GGA-PBEsol gives Hg₂SnSiAs₄ [I-4, #82] (remark: without LO-TO splitting) a highest zone-center phonon frequency of 358 cm⁻¹.

mBJ predicts that Ba3ZrTi2O9 [P-3m1] has a computed band gap of 3.07 eV.

HSE06 hybrid DFT gives V₃Al intermetallic [P4/mmm, #123] (-1.6% (100) biaxial strain) (remark: without LO-TO splitting) a highest zone-center phonon frequency of 349 cm⁻¹.

optPBE-vdW predicts that Ba4N2HCl [R-3m] has a computed smallest direct gap of 1.199 eV.

HSE06 hybrid DFT gives BaZn₂Al₃ intermetallic [P6/mmm, #191] (remark: doubtful: it includes the strain energy of another functional's geometry) a formation energy of -0.21 eV per atom.

HSE06 hybrid DFT gives Cu3BiS4 [I-42m] a density of states within about 0.2 eV of the Fermi level of 0.326 states/eV per atom.

HSE06 hybrid DFT predicts that hafnium zirconium tin nitride (HfZrSnN) [P-6m2, #187] has a density of states within about 0.2 eV of the Fermi level of 0.336 states/eV per atom.

rVV10 gives Th₃S₃H₃IBr₂ [Cm, #8] (remark: doubtful) a hole mass (harmonic mean over directions) of 1.056 m_e.

HSE06 hybrid DFT predicts that zirconium niobium carbide (ZrNbC₂) [R3m, #160] has a volume of 12.2 Å³ per atom.

HSEsol+SOC gives indium gallium bismuth sulfide (InGaBi₂S₂) [Cm, #8] (strained +2.25% in shear between [001] and [010]) a computed band gap of 0.43 eV.

r2SCAN meta-GGA predicts that silver gold indium antimonide (AgAu₂InSb₂) [P-4m2, #115] has a resistivity times mean free path, ρλ (along c) of 19.52 10⁻¹⁶ Ω m².

HSE06 hybrid DFT predicts that Zr4PdPt [P4/mmm] has an elastic constant C33 of 158.5 GPa, an elastic constant C44 of 66.08 GPa, a Poisson's ratio (Hill average) of 0.323, a longitudinal speed of sound in a polycrystal of 4.774 km/s, a transverse speed of sound in a polycrystal of 2.442 km/s and an elastic Debye temperature of 300.4 K.

GGA-PBEsol gives Cd₂SnSiP₄ [I-4, #82] (-2.4% (110) biaxial strain) (remark: without LO-TO splitting) a highest zone-center phonon frequency of 480 cm⁻¹.

DD-r2SCANH gives indium aluminum nitride (InAlN₂) [Pmn2₁, #31] (+0.8% axial strain in the [010] direction) a computed band gap of 2.48 eV. Experimentally, Al0.5In0.5N (alloy, wurtzite, P63mc) has an optical gap of 2.56 eV (film, sputtered on sapphire, degenerate n-type 10^20-10^21 cm-3, Burstein-Moss shifted).

r2SCAN meta-GGA gives scandium indium aluminum nitride (ScInAl₂N₄) [P-4m2, #115] (+1.6% (001) biaxial strain) a volume of 12.7 Å³ per atom.

TPSS predicts that strontium aluminum fluoride (SrAlF₆) [Fm-3m, #225] has a formation energy of -3.20 eV per atom.